First-principles data

Sn2GePb5 [P3m1] | DFT (PBE) (remark: doubtful: it includes the strain energy of another functional's geometry) | formation enthalpy: 0.2 eV per atom
SnW2MoS8 [P3m1] | MS2 (remark: doubtful: it includes the strain energy of another functional's geometry) | formation enthalpy: -0.6 eV per atom
Mg2Mn2B [Cmcm] | DFT (PBE) | formation enthalpy: 0.1 eV per atom
YInGa2O6 [R3] | WC | formation enthalpy: -2.2 eV per atom
Re6InGeC2 [P4/mmm] | DFT (PBE) | formation enthalpy: 0.5 eV per atom
Sn2GeSi [P-4m2] | PBE+D3 | formation enthalpy: 0.1 eV per atom
HfZrSi4N6 [P3m1] | DFT (PBEsol) | formation enthalpy: -0.8 eV per atom
YInAlAs3 [I4mm] | DFT (PBE) | formation enthalpy: -0.5 eV per atom
ScB3O6 [C2] | DFT (PBEsol) (remark: doubtful: it includes the strain energy of another functional's geometry) | formation enthalpy: -2.7 eV per atom
Mo4S3Se3Te2 [P3m1] | MACE-MPA-0 (machine-learned potential) (remark: doubtful: it includes the strain energy of another functional's geometry) | formation enthalpy: -0.6 eV per atom
Ga3AlSb4 [R3m] | WC | formation enthalpy: -0.1 eV per atom
NdCrSe3 [Pnma] | DFT (PBE) | formation enthalpy: -1.5 eV per atom
Sc2Fe3Ga [P63/mmc] | PW91 (remark: doubtful: it includes the strain energy of another functional's geometry) | formation enthalpy: -0.3 eV per atom
BaPbTi2O6 [Amm2] | DFT (PBE) | formation enthalpy: -2.8 eV per atom
Cs2IBr [P4/mmm] | PBE+D3 | formation enthalpy: -2.0 eV per atom
Ga4AlSb5 [I-4] | PET-MAD-S 1.6+D3(BJ) (machine-learned potential) | formation enthalpy: -0.2 eV per atom
PbSnTe2 [R-3m] | DFT (PBE) | formation enthalpy: -0.3 eV per atom
In3Se2S [Cm] | PBE+D3(BJ) | formation enthalpy: -0.5 eV per atom
TiMo2WTe8 [Pmm2] | rev-vdW-DF2 | formation enthalpy: -0.3 eV per atom
Fe2SeTe [P3m1] | PW91 (remark: doubtful: it includes the strain energy of another functional's geometry) | formation enthalpy: 0.1 eV per atom
MnGe [P213] | SevenNet-l3i5 (machine-learned potential) | formation enthalpy: -0.2 eV per atom
W5HfSi9 [Fmm2] | PET-OMat-S (machine-learned potential) | formation enthalpy: -0.2 eV per atom
Cu2InAlS4 [P-3m1] | r2SCAN+D3(BJ) | formation enthalpy: -0.7 eV per atom
barium iron niobate [P4/mmm] | vdW-DF-C09 (remark: doubtful: it includes the strain energy of another functional's geometry) | formation enthalpy: -2.9 eV per atom
TiPt7Si8 [Pm] | SCAN (remark: doubtful: it includes the strain energy of another functional's geometry) | formation enthalpy: -0.8 eV per atom
Ta2N [P63/mmc] | PET-MAD-S 1.6 (machine-learned potential) | formation enthalpy: -0.8 eV per atom; vs observed: Ta2N (hexagonal): formation enthalpy -272.4 kJ/mol, or -0.9411 eV/atom (298 K)
In2GaAlO6 [Cm] | DFT (PBE) | formation enthalpy: -1.9 eV per atom
PbSnSTe [Pmmn] | PW91 (remark: doubtful: it includes the strain energy of another functional's geometry) | formation enthalpy: -0.4 eV per atom
WReS2Se2 [P-6m2] | r2SCAN meta-GGA (remark: doubtful: it includes the strain energy of another functional's geometry) | formation enthalpy: -0.5 eV per atom
BaPd2Bi2 [P4/mmm] | vdW-DF-C09 | formation enthalpy: -0.5 eV per atom
InGa3AlSb5 [Imm2] | DFT (PBE) | formation enthalpy: -0.1 eV per atom
ScInO3 [R-3] | r2SCAN meta-GGA | formation enthalpy: -2.8 eV per atom